Crystal & Symmetry & Case & Method & Result \\
\hline
orthorhombic Mo2ZrO8 & - & under biaxial strain of +1.6% in the (001) plane & r²SCAN & strain energy Es 2.996 meV atom⁻¹; ⟨σ∥⟩ (tension positive) 1.553 GPa \\
HgCd2SeTe2 & Cm & under +1.12% shear between [001] and [010] & LDA & strain energy Es 0.250 meV atom⁻¹; stress in shear 0.233 GPa \\
Al2O3 & R3m & +2.4% biaxial strain in the (10-10) plane, other dimensions held & PBEsol & strain energy Es 15.00 meV atom⁻¹; ⟨σ∥⟩ (tension positive) 10.50 GPa \\
Al2GaP3 & I-4m2 & +1.2% uniaxial deformation along [001] & MACE-MPA-0+D3(BJ) (machine-learned potential) & strain energy Es 0.652 meV atom⁻¹; longitudinal stress in uniaxial tension (+) or compression (−) 0.881 GPa \\